Computed values

Crystal  Space group  System  Functional  Directional harmonic mean hole mass ⟨1/mh*⟩⁻¹ [m₀]
C8H6N2S6  P21/c  at 1 GPa  DFT-LDA  0.986